Simulation summary

At the r2SCAN+rVV10 level, the Cᵢ⁰ defect in Cu₂NiSr (R3m, rhombohedral) (32-atom host supercell, chemical potentials taken from the elemental phases) shows a formation energy of 1.6 eV.
According to SCAN, the V_{Ge}⁰ defect (7-fold site) in Ge₇Ru₃ (Im-3m, cubic) (Ge-rich limit, 40-atom supercell) (remark: doubtful: it includes the strain energy of another functional's geometry) has a formation energy of 2.3 eV.
According to N12, the Pu_{Sr}⁰ defect in O₄PuSr (R-3m, rhombohedral) (24-atom host supercell, chemical potentials taken from the elemental phases) (remark: doubtful: it includes the strain energy of another functional's geometry) has a formation energy of -3.5 eV.
According to HSE06, the V_{Si}⁰ defect (site 1 of 6) in Ge₅Si₆Sn (Pm, monoclinic) (24-atom host supercell, chemical potentials taken from the elemental phases) (remark: doubtful: it includes the strain energy of another functional's geometry) has a formation energy of 3.0 eV.
According to vdW-DF2, the Se_{S}⁰ defect (site 3 of 6) in Pt₂S₃Se (P3m1, trigonal) (36-atom host supercell, chemical potentials taken from the elemental phases) (remark: doubtful: it includes the strain energy of another functional's geometry) has a formation energy of 0.4 eV.
According to AM05, the Liᵢ⁰ defect in CsLiMnTe₂ (I-4m2, tetragonal) (45-atom host supercell, chemical potentials taken from the elemental phases) (remark: not the ground state; doubtful: it includes the strain energy of another functional's geometry) has a formation energy of -0.1 eV.
According to SCAN+rVV10, the V_{Ni}⁰ defect (next to 4 Al, 4 Cu and 6 Ni) in Al₂CuNi₃ (P4/mmm, tetragonal) (24-atom host supercell, chemical potentials taken from the elemental phases) (remark: doubtful: the cell isn't fully relaxed) has a formation energy of 1.3 eV.
At the r2SCAN+D3(BJ) level, a neutral Mo vacancy (site 2 of 3) in TaMo3SSe7 (P3m1) (36-atom cell, from the pure elements) shows a formation energy of 5.8 eV.
According to r²SCAN, the Mgᵢ⁰ defect in BiInMg (F-43m, cubic) (24-atom host supercell, chemical potentials taken from the elemental phases) (remark: doubtful) has a formation energy of 0.4 eV.
At the GGA-PBEsol level, the Pb_{P}⁰ defect in GeO₈P₂Pb (C2/c, monoclinic) (48-atom host supercell, chemical potentials taken from the elemental phases) shows a formation energy of 9.0 eV.
At the LDA level, the Se_{Sn}⁰ defect (site 4 of 4) in S₆SeSn₄Te (P3m1, trigonal) (36-atom host supercell, chemical potentials taken from the elemental phases) (remark: doubtful: it includes the strain energy of another functional's geometry) shows a formation energy of 2.1 eV.
According to PET-OMat-S+D3(BJ) (machine-learned potential), a neutral As vacancy (site 1 of 4) in Ga7AlP4As4 (R3m) (48-atom cell, from the pure elements) has a formation energy of 2.8 eV.
At the TM level, a neutral Zr vacancy (8-fold site) in LaZr2NbO8 (C2) (24-atom cell, from the pure elements) (remark: doubtful: it includes the strain energy of another functional's geometry) shows a formation energy of 13.8 eV.
According to MACE-MPA-0 (machine-learned potential), the Ag_{Au}⁰ defect (site 3 of 4) in AgAu₉In₂ (P4/mmm, tetragonal) (24-atom host supercell, chemical potentials taken from the elemental phases) has a formation energy of -0.1 eV.
At the rSCAN level, a neutral B interstitial in Sc4Si3 (I-43d) (28-atom cell, Si-rich) (remark: doubtful: it includes the strain energy of another functional's geometry) shows a formation energy of 1.0 eV.
According to HSE06, the V_{Rh}⁰ defect (site 2 of 5) in Rh₅W (Amm2, orthorhombic) (W-rich limit, 36-atom supercell) (remark: doubtful: it includes the strain energy of another functional's geometry) has a formation energy of 1.9 eV.
According to HSE06, the V_{Ni}⁰ defect in Ga₃NiRh₂ (P4/mmm, tetragonal) (24-atom host supercell, chemical potentials taken from the elemental phases) (remark: doubtful: it includes the strain energy of another functional's geometry) has a formation energy of 0.5 eV.
At the r2SCAN+D4 level, the V_{Ba}⁰ defect in AlBa₃N₃ (P6₃/m, hexagonal) (42-atom host supercell, chemical potentials taken from the elemental phases) shows a formation energy of 4.9 eV.
At the r2SCAN+SOC level, the V_{Ti}⁰ defect (site 4 of 4) in Al₉NiRu₂Ti₄ (P4mm, tetragonal) (32-atom host supercell, chemical potentials taken from the elemental phases) (remark: doubtful: it includes the strain energy of another functional's geometry) shows a formation energy of 2.0 eV.
At the r2SCAN+SOC level, the Caᵢ⁰ defect in Ca₉In₄N (P-1, triclinic) (28-atom host supercell, chemical potentials taken from the elemental phases) (remark: doubtful: it includes the strain energy of another functional's geometry) shows a formation energy of 1.0 eV.
According to SOGGA, a neutral Au-on-Sn antisite (site 3 of 3) in Ni2Au3CuSn6 (P-3m1) (36-atom cell, from the pure elements) (remark: doubtful: it includes the strain energy of another functional's geometry) has a formation energy of 1.1 eV.
According to r²SCAN, the Pd_{Cu}⁰ defect in CuPdScSn (F-43m, cubic) (32-atom host supercell, chemical potentials taken from the elemental phases) has a formation energy of -0.9 eV.
At the r²SCAN level, the V_{Nb}⁰ defect in CuMo₄NbPt₂ (P-4m2, tetragonal) (32-atom host supercell, chemical potentials taken from the elemental phases) shows a formation energy of 3.3 eV.
According to PET-OMat-S (machine-learned potential), a neutral Ta-on-Co antisite (site 1 of 2) in TaCo6Al (P-6m2) (24-atom cell, from the pure elements) has a formation energy of 0.6 eV.